First-principles data

compound	symmetry	system	method	result
InZn2Pt9	P4/mmm	-	DFT-HSE06	density of states within about 0.4 eV of the Fermi energy 0.589 states/eV per atom
GaTi5Si2	I4/mcm	-	r²SCAN+D3(BJ)-ATM	density of states within about 0.4 eV of the Fermi energy 1.021 states/eV per atom
TiSrO3	R-3c	neutral vacant Sr site (VSr), supercell size: 40 atoms	DFT-r2SCAN	mean outward NN displacement Δr around the defect 0.075 Å; maximum displacement of a host atom from its unrelaxed position 0.180 Å
PtNi8Si3	P-1	middle dopant pair	DFT-r2SCAN	minimum Pt–Pt separation 3.122 Å